Calculated properties

Crystal; System; Theory; Remark; ΔEB(O 1s, initial state) with respect to the pristine-film O average [eV]; O 1s binding energy shift without final-state effects, relative to the same atom in the absence of the defect [eV]
amorphous InGaZnO4 of low density (5.24 g/cm³); "O atom (bonded to 1 In, 1 Ga and 1 Zn; to 1 In, 1 Ga and 2 Zn without the defect; 2.91 Å from the defect) at an O vacancy holding one H (charge +1; as H on metal; the missing O was bonded to 2 Ga and 2 Zn; nearest metals Ga at 1.8 Å, Ga at 1.9 Å, Zn at 2.6 Å, Zn at 3.3 Å and Zn at 3.6 Å)"; r2SCAN meta-GGA; "not checked against measurements; a learned potential made the glass; without the cell's charged background, about 0.2 eV higher per unit of positive charge; with the core hole its sign may differ"; -0.42; -0.33